Calculated properties

hexagonal La2O3 [P-3m1], Ge–H defect pair (Ge_La–H_i), charge +1, spin 1/2, about Cs symmetry, nucleus: La with 7 O at 2.34 to 2.66 Å, 3.45 Å from the atom with the most spin by DFT-HSE06 (remark: this charge is never the stable one; the isotropic part lacks core polarization) => ¹³⁹La isotropic hyperfine coupling constant 14.9 MHz, axial component T of the ¹³⁹La A-tensor (A∥ = a_iso + 2T) 0.51 MHz